Calculated properties

With r2SCAN+rVV10, we obtain for HfTiTe4 [P2/m, no. 10] (remark: doubtful: it includes the strain energy of another functional's geometry) an energy relative to the P2/c structure of 0.640 meV/atom.